First-principles data

r²SCAN predicts that the (0001) face of trigonal TiNbB2S2 (space group P3m1) has a surface energy of 0.1 J/m^2.
HSE with 33% exact exchange predicts that lithium-doped ZnO with a dopant concentration of 10^18 cm⁻³, grown at 1100 °C and anion share 0.8 has an acceptor ionization energy of 0.499 eV.
r²SCAN gives thiogallate-type CdAl2S4 a calculated smallest direct gap of 3.45 eV. Measurements on CdAl2S4 (I-4) find a band gap of 4.2 eV (tetragonal, approximate).
DD-RSH-CAM with spin-orbit coupling gives orthorhombic K2HfO3 (space group Pnma) a calculated electronic band gap of 7.2 eV.